DFT results

Compound	Space group	System	Theory	Remark	Result
zinc-blende gallium arsenide	F-43m	Ga_As-Cu_Ga, defect charge of -2	DFT (r2SCAN)	such values missed their lab check, which had only other elements; one k-point can split like atoms by about 0.3 eV	initial-state Ga 2p binding-energy shift from the perfect crystal (one atom 1.3 Å from the defect's centre) -1.35 eV; initial-state Ga 2p binding-energy shift from the perfect crystal (mean over 3 atoms 3.1 Å from the defect's centre) -1.03 eV; initial-state Ga 2p binding-energy shift from the perfect crystal (mean over 3 atoms 4.2 Å from the defect's centre) -0.55 eV; initial-state Ga 2p binding-energy shift from the perfect crystal (mean over 3 atoms 4.8 Å from the defect's centre) -0.35 eV
hexagonal gallium nitride	-	Be_i-Mg_Ga, defect charge of +1	DFT (r2SCAN)	such values missed their lab check, which had only other elements	initial-state Ga 2p binding-energy shift from the perfect crystal (one atom 4.7 Å from the defect's centre) 0.74 eV
beta-gallium oxide	C2/m	Ag_Ga defect, q = -2, 6-fold coordinated Ga site, host Ga–O bond lengths 1.94–2.07 Å	DFT (r2SCAN)	such values missed their lab check, which had only other elements	initial-state Ga 2p binding-energy shift from the perfect crystal (mean over 2 atoms 3.0 Å from the defect's centre) -0.70 eV; initial-state Ga 2p binding-energy shift from the perfect crystal (mean over 2 atoms 3.1 Å from the defect's centre, the lower in value of 2 sorts there) -0.91 eV; initial-state Ga 2p binding-energy shift from the perfect crystal (one atom 3.1 Å from the defect's centre, the higher in value of 2 sorts there) -0.69 eV; initial-state Ga 2p binding-energy shift from the perfect crystal (mean over 2 atoms 3.3 Å from the defect's centre) -0.85 eV
zinc-blende gallium phosphide	-	Se_P defect, defect charge of +1	DFT (r2SCAN)	such values missed their lab check, which had only other elements; one k-point can split like atoms by about 0.3 eV	initial-state Ga 2p binding-energy shift from the perfect crystal (mean over 4 atoms 2.5 Å from the defect's centre) 0.69 eV; initial-state P 2p binding-energy shift from the perfect crystal (mean over 11 atoms 3.9 Å from the defect's centre) 0.33 eV